A Zn atom (bonded to 4 O; 2.25 Å from the defect) at interstitial H (charge +1; as a hydroxyl; nearest metals Zn at 2.2 Å, Zn at 2.3 Å, Zn at 2.4 Å, Zn at 2.5 Å and Zn at 2.6 Å) in amorphous In-Zn-O with In:Zn = 1:5 was studied in HSE06 on r2SCAN geometries (remark: such values missed their lab check; a learned potential made the glass), where its nuclear quadrupole coupling constant C_Q of ⁶⁷Zn equals 16.2 MHz. Within DFT (r2SCAN), a Zn atom (bonded to 5 O at 1.95 to 2.10 Å) in a-In–Ga–Zn–O with cation ratio In:Ga:Zn = 1:4:1 (quenched structure 7, no defects) (remark: such values missed their lab check; a learned potential made the glass) is found to have a nuclear quadrupole coupling constant C_Q of ⁶⁷Zn of 14.9 MHz and an electric-field-gradient (EFG) asymmetry η of 0.54. A Zn atom (bonded to 5 O at 1.99 to 2.27 Å) (the lower in coupling of 2 such) in a-In–Ga–Zn–O with cation ratio In:Ga:Zn = 5:1:6 (quenched structure 6, no defects) was studied in HSE06 on r2SCAN geometries (remark: such values missed their lab check; a learned potential made the glass), where its nuclear quadrupole coupling constant C_Q of ⁶⁷Zn equals 13.0 MHz. A Zn atom (bonded to 3 O and 1 H; to 4 O without the defect; 1.90 Å from the defect) at an O vacancy holding two H (charge +2; as one H on metal and a hydroxyl; the missing O was bonded to 2 Ga and 1 Zn; nearest metals Ga at 1.7 Å, Zn at 2.0 Å, Ga at 2.9 Å, Zn at 3.0 Å and Ga at 3.3 Å) in amorphous Ga-Zn-O with Ga:Zn = 1:5 was studied in DFT (r2SCAN) (remark: such values missed their lab check; a learned potential made the glass), where its nuclear quadrupole coupling constant C_Q of ⁶⁷Zn equals 27.2 MHz and its electric-field-gradient (EFG) asymmetry η equals 0.58.